| Crystal | Case | Functional | Remark | Result |
|---|---|---|---|---|
| (101) surface of α-cristobalite SiO2 with a single-silanol density of 4.9 nm⁻² | O atom (in C2H7OSi; bonded to H and Si; accepting an H bond from O, donating an H bond to O) of the adsorbed product of the step O-SiMe2(NMe2)* + H2O → O-SiMe2(OH)* + HNMe2 (earlier: SiMe2(NMe2)2 binds at O-H and loses NMe2 as HNMe2), surface coverage 0.61 nm⁻² | HSE06 ΔSCF on r2SCAN+rVV10 geometries | its lab check passed, but had no case like this; the product may have lower forms | O 1s core-electron binding energy (CEBE) from the adsorbate-free substrate's vacuum level on a scale anchored to one measured line 538.04 eV; O 1s CLS relative to the substrate component 0.09 eV |
| amorphous HfO2 bearing 6.7 OH groups per square nanometer | O atom (in CH3O3S; bonded to S, and to Hf of the surface; one of 2 alike) of reacted MeSO3H (split into CH3O3S (on Hf) and H (on O)), surface coverage 0.84 nm⁻² | PBEsol ΔSCF on r2SCAN+rVV10 geometries | its lab check passed, but had no case like this; one small patch, and a learned potential made the glass; other products may be lower | O 1s core-electron binding energy (CEBE) from the adsorbate-free substrate's vacuum level on a scale anchored to one measured line 536.26 eV; O 1s CLS relative to the substrate component 1.75 eV |
| hydroxylated α-Al2O3 (0001) facet with bridge-bonded OH at a surface concentration of 15.3/nm² | surface O atom (bonded to H and 2 Al, and to S of the adsorbate; donating 2 H bonds to O; level with the adsorbate-free surface's top heavy atom) beside adsorbed atomic S, surface coverage 0.73 nm⁻² | PBEsol ΔSCF on r2SCAN+rVV10 geometries | its lab check passed, but had no case like this | O 1s core-electron binding energy (CEBE) from the adsorbate-free substrate's vacuum level on a scale anchored to one measured line 537.38 eV; O 1s CLS relative to the substrate component 3.04 eV |
| bare MgO(100) | surface O atom (bonded to 5 Mg, and to In of the adsorbate; 0.2 Å above the adsorbate-free surface's top heavy atom) beside intact adsorbed InMe3, coverage 0.71 per nm² | r2SCAN ΔSCF on r2SCAN+rVV10 geometries | its lab check passed, but had no case like this | O 1s core-electron binding energy (CEBE) from the adsorbate-free substrate's vacuum level on a scale anchored to one measured line 534.18 eV; O 1s CLS relative to the substrate component 0.31 eV; O 1s CLS in the initial-state approximation, relative to the substrate peak 0.75 eV; final-state relaxation term in BE(O 1s) − BE(substrate O 1s) -0.44 eV |